DFT results

KCaCoF₆ (potassium calcium cobalt fluoride) in P1 by PBE+U → net magnetization 0.44 μ_B/atom